First-principles data

| formula | system | functional | remark | result |
|---|---|---|---|---|
| an adatom of Sb on free-standing monolayer 2H-MoSe2 | - | rev-vdW-DF2 | - | most stable charge with Fermi level in mid gap 0.00 e |
| otherwise H-covered Si(001) with a (2×1) reconstruction | reaction Ge2H6(g) → Ge2H5* + H* (dissociative adsorption) at the two atoms of one dimer (bare Si and bare Si), surface cell area 2.36 nm² | HSE06-D3(BJ)//r²SCAN+rVV10 with a ωB97M-V cluster correction | not checked against measurements | adsorption energy before reaction (negative if bound) -0.60 eV; reaction energy (from the separated reactants to the product) -2.80 eV |